Computed values

Calculations on Be on Si's site next to Be on Si's site in 4H-SiC in P63mc (in its lowest form at each charge) with DFT-HSE06 (remark: the pair may not be bound; not checked against measurements) yield a relaxation volume (charge state -2, electron reservoir at the VBM) of -0.6 Å^3, a trace of the relaxation volume tensor for q = -2, E$_{F}$ at the CBM of -1.4 Å^3, a ∂E^f/∂ε$_{biax}$, (001) plane, tensile ε > 0, q = -2, E$_{F}$ = VBM of 119 meV/%, a rate of change of the formation energy with uniaxial-stress tensile strain along [100], q = -2, Fermi energy at the valence band edge, lowest value over orientations of 7 meV/% and a max ∂E$_{form}$/∂ε for [100] uniaxial stress, tension positive, maximum taken over orientations, charge state q = -2, ε$_{F}$ = VBM of 109 meV/%.
Calculations on a nearest-neighbor $\mathrm{Cu_{Zn}}$–$\mathrm{Sn_{Zn}}$ pair in zinc oxide (minimum-energy configuration at every charge state) with HSEsol (remark: not checked against measurements) yield a relaxation volume (charge state +1, electron reservoir at the VBM) of 11.1 Å^3, a trace of the relaxation volume tensor for q = +1, E$_{F}$ at the CBM of 13.4 Å^3, a ∂E^f/∂ε$_{biax}$, (001) plane, tensile ε > 0, q = +1, E$_{F}$ = VBM of -223 meV/%, a rate of change of the formation energy with uniaxial-stress tensile strain along [100], q = +1, Fermi energy at the valence band edge, lowest value over orientations of -76 meV/% and a max ∂E$_{form}$/∂ε for [100] uniaxial stress, tension positive, maximum taken over orientations, charge state q = +1, ε$_{F}$ = VBM of -54 meV/%.
Calculations on a nearest-neighbor $\mathrm{Ga_{In}}$–$\mathrm{Si_{In}}$ pair in bixbyite indium oxide in Ia$\bar{3}$, No. 206 (minimum-energy configuration at every charge state) with DFT-r2SCAN (remark: not checked against measurements) yield a relaxation volume (charge state +1, electron reservoir at the VBM) of -17.2 Å^3, a trace of the relaxation volume tensor for q = +1, E$_{F}$ at the CBM of -11.8 Å^3, a min. slope of formation energy vs. (001) biaxial tensile strain across orientational variants of the defect, q = +1, E$_{F}$ = VBM of 107 meV/%, a max. slope of formation energy vs. (001) biaxial tensile strain across orientational variants of the defect, q = +1, E$_{F}$ = VBM of 230 meV/%, a rate of change of the formation energy with uniaxial-stress tensile strain along [110], q = +1, Fermi energy at the valence band edge, lowest value over orientations of -32 meV/% and a max ∂E$_{form}$/∂ε for [110] uniaxial stress, tension positive, maximum taken over orientations, charge state q = +1, ε$_{F}$ = VBM of 105 meV/%.
Calculations on a nearest-neighbor $\mathrm{N_{O}}$–$\mathrm{N_{O}}$ pair in rutile germanium dioxide in P4$_{2}$/mnm, No. 136 (minimum-energy configuration at every charge state) with DFT-r2SCAN (remark: not checked against measurements) yield a relaxation volume (charge state +2, electron reservoir at the VBM) of 12.2 Å^3, a trace of the relaxation volume tensor for q = +2, E$_{F}$ at the CBM of 28.7 Å^3, a ∂E^f/∂ε$_{biax}$, (001) plane, tensile ε > 0, q = +2, E$_{F}$ = VBM of -254 meV/%, a rate of change of the formation energy with uniaxial-stress tensile strain along [100], q = +2, Fermi energy at the valence band edge, lowest value over orientations of -88 meV/% and a max ∂E$_{form}$/∂ε for [100] uniaxial stress, tension positive, maximum taken over orientations, charge state q = +2, ε$_{F}$ = VBM of -46 meV/%.
With DFT-r2SCAN, we obtain for La on Ca's site next to La on Ca's site in CaF2 in Fm-3m (in its lowest form at each charge) (remark: the pair may not be bound; not checked against measurements) a relaxation volume (charge state +2, electron reservoir at the VBM) of 24.1 Å^3, a trace of the relaxation volume tensor for q = +2, E$_{F}$ at the CBM of 45.6 Å^3, a min. slope of formation energy vs. (001) biaxial tensile strain across orientational variants of the defect, q = +2, E$_{F}$ = VBM of -197 meV/%, a max. slope of formation energy vs. (001) biaxial tensile strain across orientational variants of the defect, q = +2, E$_{F}$ = VBM of -192 meV/%, a rate of change of the formation energy with uniaxial-stress tensile strain along [110], q = +2, Fermi energy at the valence band edge, lowest value over orientations of -54 meV/% and a max ∂E$_{form}$/∂ε for [110] uniaxial stress, tension positive, maximum taken over orientations, charge state q = +2, ε$_{F}$ = VBM of -51 meV/%.
With DFT-r2SCAN, we obtain for Ge on Cd's site in zinc-blende CdTe in F-43m (in its lowest form at each charge) (remark: not checked against measurements) an Ω$_{rel}$ at q = 0 of 6.9 Å^3, a formation energy sensitivity to equibiaxial tensile strain in the (001) plane for the defect with charge 0, ∂E$_{form}$/∂ε of -11 meV/% and a strain coefficient of the formation energy for uniaxial stress along [110], tension positive, charge state q = 0 of -6 meV/%.
Calculations on one O atom captured by the C monovacancy in tantalum hemicarbide in P$\bar{3}$m1, No. 164 (O adjacent to 6 Ta) with DFT-r2SCAN (remark: rough, from a coarse k-mesh) yield a defect relaxation volume of -0.7 Å^3.
Calculations on $\mathrm{La_{i}}$ in C-type yttrium oxide (in the lowest-lying minimum on its diffusion path) with DFT-HSE06 (remark: not checked against measurements) yield a relaxation volume (charge state +3, electron reservoir at the VBM) of 18.1 Å^3 and a trace of the relaxation volume tensor for q = +3, E$_{F}$ at the CBM of 32.0 Å^3.
Calculations on $\mathrm{P_{i}}$ in zirconium disilicide in Cmcm, No. 63 (stablest site, P sits on Si site and the ousted Si moves off-lattice, P surrounded by 3 Si and 4 Zr atoms, host Si shifted off lattice sites) with DFT-r2SCAN (remark: rough, from a coarse k-mesh) yield a defect relaxation volume of 15.3 Å^3.
Calculations on Ca on Al's site next to Cl on O's site in α-Al2O3 in R-3c (in its lowest form at each charge) with DFT-HSE06 (remark: not checked against measurements) yield an Ω$_{rel}$ at q = 0 of 22.3 Å^3, a formation energy sensitivity to equibiaxial tensile strain in the (001) plane for the defect with charge 0, ∂E$_{form}$/∂ε of -662 meV/%, a rate of change of the formation energy with uniaxial-stress tensile strain along [100], q = 0, lowest value over orientations of -250 meV/% and a highest slope of formation energy vs. tensile strain among defect orientations, uniaxial stress along [100], charge 0 of -207 meV/%.
Calculations on a nearest-neighbor $\mathrm{Al_{Hf}}$–$\mathrm{Nb_{Hf}}$ pair in monoclinic hafnium oxide in P2$_{1}$/c, No. 14 (minimum-energy configuration at every charge state) with DFT-HSE06 (remark: the pair may not be bound; not checked against measurements) yield a relaxation volume (charge state -2, electron reservoir at the VBM) of -2.1 Å^3 and a trace of the relaxation volume tensor for q = -2, E$_{F}$ at the CBM of -2.3 Å^3.
Calculations on a nearest-neighbor $\mathrm{Be_{Ga}}$–$\mathrm{H_{i}}$ pair in gallium arsenide (minimum-energy configuration at every charge state) with DFT-HSE06 yield an Ω$_{rel}$ at q = 0 of -1.3 Å^3, a formation energy sensitivity to equibiaxial tensile strain in the (001) plane for the defect with charge 0, ∂E$_{form}$/∂ε of 7 meV/%, a rate of change of the formation energy with uniaxial-stress tensile strain along [110], q = 0, lowest value over orientations of -10 meV/% and a highest slope of formation energy vs. tensile strain among defect orientations, uniaxial stress along [110], charge 0 of 17 meV/%.
Calculations on $\mathrm{Ni_{Si}}$ in zinc-blende Si$_{0.5}$Ge$_{0.5}$ (chemically ordered alloy, most stable configuration at every charge state) with DD-r2SCAN (remark: not checked against measurements) yield a relaxation volume (charge state +1, electron reservoir at the VBM) of -4.4 Å^3, a trace of the relaxation volume tensor for q = +1, E$_{F}$ at the CBM of -7.1 Å^3, a min. slope of formation energy vs. (001) biaxial tensile strain across orientational variants of the defect, q = +1, E$_{F}$ = VBM of -7 meV/%, a max. slope of formation energy vs. (001) biaxial tensile strain across orientational variants of the defect, q = +1, E$_{F}$ = VBM of 107 meV/%, a rate of change of the formation energy with uniaxial-stress tensile strain along [110], q = +1, Fermi energy at the valence band edge, lowest value over orientations of -3 meV/% and a max ∂E$_{form}$/∂ε for [110] uniaxial stress, tension positive, maximum taken over orientations, charge state q = +1, ε$_{F}$ = VBM of 52 meV/%.
Calculations on $\mathrm{C_{i}}$ in sinoite (disilicon dinitride oxide) (in the lowest-lying minimum on its diffusion path) with DFT-HSE06 (remark: a rival form or path lies close; not checked against measurements) yield an Ω$_{rel}$ at q = 0 of 6.9 Å^3.
With DFT-HSE06, we obtain for a nearest-neighbor $\mathrm{Sn_{Si}}$–$\mathrm{Te_{Si}}$ pair in silicon (minimum-energy configuration at every charge state) a relaxation volume (charge state +1, electron reservoir at the VBM) of 23.2 Å^3, a trace of the relaxation volume tensor for q = +1, E$_{F}$ at the CBM of 20.4 Å^3, a ∂E^f/∂ε$_{biax}$, (001) plane, tensile ε > 0, q = +1, E$_{F}$ = VBM of -179 meV/%, a rate of change of the formation energy with uniaxial-stress tensile strain along [110], q = +1, Fermi energy at the valence band edge, lowest value over orientations of -100 meV/% and a max ∂E$_{form}$/∂ε for [110] uniaxial stress, tension positive, maximum taken over orientations, charge state q = +1, ε$_{F}$ = VBM of -67 meV/%.
With DFT-r2SCAN, we obtain for one P atom captured by the Ti monovacancy in titanium nitride in Fm$\bar{3}$m, No. 225 (P adjacent to 3 N) (remark: rough, from a coarse k-mesh) a defect relaxation volume of 1.8 Å^3.
Calculations on $\mathrm{B_{i}}$ in pentatitanium trisilicide in P6$_{3}$/mcm, No. 193 (lowest-energy site, B coordinated by 6 Ti) with DFT-r2SCAN (remark: rough, from a coarse k-mesh) yield a defect relaxation volume of 3.2 Å^3.
With DD-r2SCAN, we obtain for a nearest-neighbor $\mathrm{Mg_{Ga}}$–$\mathrm{Zn_{Ga}}$ pair in beta-gallium oxide in C2/m, No. 12 (minimum-energy configuration at every charge state) (remark: the spin is unsure; not checked against measurements) an Ω$_{rel}$ at q = 0 of 8.3 Å^3.
With DD-r2SCAN, we obtain for a nearest-neighbor $\mathrm{Ca_{Ga}}$–$\mathrm{Si_{Ga}}$ pair in gallium nitride (minimum-energy configuration at every charge state) (remark: not checked against measurements) a relaxation volume (charge state +1, electron reservoir at the VBM) of 5.9 Å^3, a trace of the relaxation volume tensor for q = +1, E$_{F}$ at the CBM of 11.9 Å^3, a ∂E^f/∂ε$_{biax}$, (001) plane, tensile ε > 0, q = +1, E$_{F}$ = VBM of -195 meV/%, a rate of change of the formation energy with uniaxial-stress tensile strain along [100], q = +1, Fermi energy at the valence band edge, lowest value over orientations of -95 meV/% and a max ∂E$_{form}$/∂ε for [100] uniaxial stress, tension positive, maximum taken over orientations, charge state q = +1, ε$_{F}$ = VBM of -49 meV/%.
Calculations on vanadium (V, which isn't a vacancy) on Zr's site in monoclinic ZrO2 in P21/c (in its lowest form at each charge) with DD-r2SCAN (remark: not checked against measurements) yield a relaxation volume (charge state +1, electron reservoir at the VBM) of -3.4 Å^3, a trace of the relaxation volume tensor for q = +1, E$_{F}$ at the CBM of -3.0 Å^3, a ∂E^f/∂ε$_{biax}$, (001) plane, tensile ε > 0, q = +1, E$_{F}$ = VBM of 221 meV/% and a first derivative of the defect formation energy with respect to tensile strain, [100] uniaxial stress, q = +1, Fermi level pinned at the top of the valence band of 65 meV/%.
With DFT-r2SCAN, we obtain for $\mathrm{Y_{Ta}}$ in bcc tantalum (remark: the same calculation in PBEsol missed its lab check) a defect relaxation volume of 8.5 Å^3, a slope of the defect formation energy versus biaxial strain in the (110) plane (tensile positive) of -102 meV/% and a strain derivative of the defect formation energy under uniaxial tension along [100] of -27 meV/%.
Calculations on B on Si's site next to La on Hf's site in HfSiO4 in I41/amd (in its lowest form at each charge) with DFT-r2SCAN (remark: the pair may not be bound; not checked against measurements) yield a relaxation volume (charge state -2, electron reservoir at the VBM) of 12.1 Å^3, a trace of the relaxation volume tensor for q = -2, E$_{F}$ at the CBM of 4.2 Å^3, a ∂E^f/∂ε$_{biax}$, (001) plane, tensile ε > 0, q = -2, E$_{F}$ = VBM of -270 meV/%, a rate of change of the formation energy with uniaxial-stress tensile strain along [100], q = -2, Fermi energy at the valence band edge, lowest value over orientations of -130 meV/% and a max ∂E$_{form}$/∂ε for [100] uniaxial stress, tension positive, maximum taken over orientations, charge state q = -2, ε$_{F}$ = VBM of -126 meV/%.
Calculations on a nearest-neighbor $\mathrm{Al_{Si}}$–$\mathrm{F_{i}}$ pair in alpha-quartz silica (minimum-energy configuration at every charge state) with DD-r2SCAN (remark: the pair may not be bound; not checked against measurements) yield a relaxation volume (charge state -2, electron reservoir at the VBM) of 38.5 Å^3, a trace of the relaxation volume tensor for q = -2, E$_{F}$ at the CBM of -2.8 Å^3, a ∂E^f/∂ε$_{biax}$, (001) plane, tensile ε > 0, q = -2, E$_{F}$ = VBM of -161 meV/%, a rate of change of the formation energy with uniaxial-stress tensile strain along [100], q = -2, Fermi energy at the valence band edge, lowest value over orientations of -102 meV/% and a max ∂E$_{form}$/∂ε for [100] uniaxial stress, tension positive, maximum taken over orientations, charge state q = -2, ε$_{F}$ = VBM of -42 meV/%.
With DFT-r2SCAN, we obtain for $\mathrm{I_{i}}$ in intermetallic IrAl in Pm$\bar{3}$m, No. 221 (iodine in its most stable position, adjacent to 2 Al and 4 Ir, with off-site displacement of host Al) (remark: the real crystal is probably full of vacancies, unlike this ideal one; rough, from a coarse k-mesh) a defect relaxation volume of 43.2 Å^3.
Calculations on a nearest-neighbor $\mathrm{C_{Si}}$–$\mathrm{Ti_{Si}}$ pair in β-silicon nitride (minimum-energy configuration at every charge state) with DFT-r2SCAN (remark: not checked against measurements) yield a relaxation volume (charge state -1, electron reservoir at the VBM) of 2.7 Å^3 and a trace of the relaxation volume tensor for q = -1, E$_{F}$ at the CBM of 0.4 Å^3.
With DFT-r2SCAN, we obtain for O migration by the interstitial mechanism in Ta5N6 in P63/mcm (at the highest saddle for diffusion along [001], O next to 1 N and 2 Ta) (remark: the real crystal is probably full of vacancies, unlike this ideal one; rough, from a coarse k-mesh) a defect relaxation volume of 10.6 Å^3.
Calculations on one N atom captured by the B monovacancy in titanium diboride in P6/mmm, No. 191 (N adjacent to 3 B) with DFT-r2SCAN (remark: rough, from a coarse k-mesh) yield a defect relaxation volume of -2.2 Å^3.
With DD-r2SCAN, we obtain for a nearest-neighbor $\mathrm{Si_{Ga}}$–$\mathrm{V_{Ga}}$ pair in gallium phosphide (minimum-energy configuration at every charge state) (remark: the spin is unsure; not checked against measurements) an Ω$_{rel}$ at q = 0 of -12.1 Å^3, a (dE_f/dε_∥)_min over orientations, (001) biaxial strain, tension positive, q = 0 of 38 meV/%, a maximum dE_f/dε over defect orientations for biaxial tensile strain in the (001) plane, charge state 0 of 99 meV/%, a rate of change of the formation energy with uniaxial-stress tensile strain along [110], q = 0, lowest value over orientations of -13 meV/% and a highest slope of formation energy vs. tensile strain among defect orientations, uniaxial stress along [110], charge 0 of 60 meV/%.
With DD-r2SCAN, we obtain for a nearest-neighbor $\mathrm{Mg_{Sc}}$–$\mathrm{V_{Sc}}$ pair in C-type scandium oxide (minimum-energy configuration at every charge state) (remark: not checked against measurements) a relaxation volume (charge state -1, electron reservoir at the VBM) of 1.8 Å^3 and a trace of the relaxation volume tensor for q = -1, E$_{F}$ at the CBM of 0.5 Å^3.
With DFT-r2SCAN, we obtain for O at a vacancy of Ni near Ni on Al's site in intermetallic Ni$_{5}$Al$_{3}$ in Cmmm, No. 65 (replacing one 2b Al atom, with the a axis shorter than b) (remark: probably only metastable against splitting into two defects; another form has nearly the same energy; it's magnetic in only some functionals) an Ω$_{rel}$ (supercell size: 192 sites) of -1.5 Å^3, a nearest defect atom–Al distance of 1.83 Å and a Bader net charge of the oxygen atom forming the defect of -1.65 e.
Calculations on Li on Al's site next to Zn on Al's site in wurtzite AlN in P63mc (in its lowest form at each charge) with DFT-r2SCAN (remark: not checked against measurements) yield a relaxation volume (charge state -1, electron reservoir at the VBM) of 7.3 Å^3, a trace of the relaxation volume tensor for q = -1, E$_{F}$ at the CBM of 0.6 Å^3, a ∂E^f/∂ε$_{biax}$, (001) plane, tensile ε > 0, q = -1, E$_{F}$ = VBM of -285 meV/%, a rate of change of the formation energy with uniaxial-stress tensile strain along [100], q = -1, Fermi energy at the valence band edge, lowest value over orientations of -124 meV/% and a max ∂E$_{form}$/∂ε for [100] uniaxial stress, tension positive, maximum taken over orientations, charge state q = -1, ε$_{F}$ = VBM of -90 meV/%.
Calculations on Be on Ge's site in diamond-cubic Ge in Fd-3m (in its lowest form at each charge) with DFT-HSE06 yield a relaxation volume (charge state -2, electron reservoir at the VBM) of -9.8 Å^3, a trace of the relaxation volume tensor for q = -2, E$_{F}$ at the CBM of -26.1 Å^3, a ∂E^f/∂ε$_{biax}$, (001) plane, tensile ε > 0, q = -2, E$_{F}$ = VBM of 58 meV/% and a first derivative of the defect formation energy with respect to tensile strain, [110] uniaxial stress, q = -2, Fermi level pinned at the top of the valence band of 28 meV/%.